At the r2SCAN+rVV10 level, a free-standing (010) film of 6 cation layers cut from polar orthorhombic (Pca21) Hf0.5Zr0.5O2 (polar axis c, Hf and Zr in alternate planes, with 2 HCl taken up on each face per 27 Å² cell) (remark: not checked against measurements; sensitive to the arrangement of H) shows an absolute vacuum-level difference between the two surfaces of 0.01 eV and an ionisation potential shift relative to the clean slab (measured from the bulk valence band maximum, averaged over the two faces) of 1.01 eV.
According to PBEsol on r2SCAN+rVV10 geometries, a free-standing (110) film of 8 cation layers cut from polar orthorhombic (Pca21) HfO2 (polar axis c, with 1 H2O taken up on each face per 36 Å² cell) (remark: not checked against measurements; sensitive to the arrangement of H) has an absolute vacuum-level difference between the two surfaces of 0.00 eV.
At the HSE06 on r2SCAN+rVV10 geometries level, a T-phase (P42/nmc) ZrO$_2$ (100) film with 8 layers of metal ions and vacuum on both sides (indexed on a 3.6 × 3.6 × 5.2 Å cell, with 1 × (O replaced by NH) on each face per 37 Å² cell) (remark: not checked against measurements; it may have no barrier to the lower form; sensitive to the arrangement of H; only metastable) shows an absolute vacuum-level difference between the two surfaces of 0.00 eV.
According to r2SCAN on r2SCAN+rVV10 geometries, a free-standing (101) film of 4 cation layers cut from anatase (I41/amd) TiO2 (2×1 cell, with 5 H2O taken up on each face per 39 Å² cell) (remark: not checked against measurements; some molecules are loosely bound and turn easily; sensitive to the arrangement of H) has an absolute vacuum-level difference between the two surfaces of 0.02 eV.